DFT results

- YAgS2 in C2/m, monoclinic, (100) facet, 13.0 Å film: HISS+SOC computed band gap Eg 3.52 eV
- Ti4RhAg, film, in (110) orientation,, about 8 Å thick: HSE06 computed band gap Eg 0.00 eV
- Mg2ZnNiO4 in Cmmm: PBEsol (remark: not the ground state) computed band gap Eg 0.28 eV
- Zr3W3N4 in C2, monoclinic, (100) facet, 7.8 Å film: HSE06 computed band gap Eg 0.00 eV
- ordered Zr0.25Ti0.75Se2 in P-3m1, trigonal: GFN1-xTB (tight binding) (remark: doubtful: it relaxed to a cell whose proportions differ from the given one's by over 8%) computed band gap Eg 0.00 eV
- IrGa2 in P-62m, (10-10) surface, 12.3 Å film: HISS computed band gap Eg 0.00 eV
- Sc3BiTe2 in I4/mmm, tetragonal, (110) facet, 11.7 Å film: HSE03 computed band gap Eg 0.00 eV
- Mg4La5Al in P4/mmm, tetragonal, (110) facet, 8.2 Å film: HSE06 computed band gap Eg 0.00 eV
- NbWSi2C4 in P3m1, trigonal, (11-20) facet, 4.7 Å film: PBEsol computed band gap Eg 0.00 eV
- MgHg2Te3 in Cc, monoclinic, (010) facet, 20.6 Å film: PBEsol+D3(BJ) computed band gap Eg 0.82 eV
- HfZr4C4N in I4/mmm, tetragonal, (110) facet, 4.6 Å film: HSEsol computed band gap Eg 0.00 eV
- CaNi2Ga2 in P4/nmm: HISS computed band gap Eg 0.00 eV
- NbSe2I2 in C2/m, monoclinic, ultrathin sheet, 1 layer: HSE06+D3 computed band gap Eg 2.03 eV
- WVO4 in P-421m, tetragonal, (001) facet, 11.1 Å film: HISS (remark: doubtful) computed band gap Eg 1.06 eV
- MgNi3 in P63/mmc, hexagonal, (10-10) facet, 8.9 Å film: HSE06 computed band gap Eg 0.00 eV
- Li12Ta3BiO16 in R3m, rhombohedral: PBEsol0 computed band gap Eg 5.05 eV